When the gallium impurity atom on the (110) facet of Mo (molybdenum) (Im3̄m) (substitutional Ga on a mid-terrace top-layer Mo site of unreconstructed vicinal (5 4 1̄), 11.5 Å wide terraces, one Ga every 8.1 Å along the [11̄1] step direction) is calculated with DFT-PBEsol (remark: converged only to about 0.04 eV), the change in the work function from the clean surface's is 0.00 eV.